Calculated properties

compound, symmetry, method, computed least direct gap [eV]
Cs2Ce2HfS6, C2/m, HSE, 2.81
tetragonal As1 F1 Sr1 Zn1, #129, GW (G₀W₀@r2SCAN), 1.86